{"formula": "Cd2 P2 Se6", "sg": "R-3", "xc": "r2SCAN+rVV10", "E_f [eV/atom]": -0.4}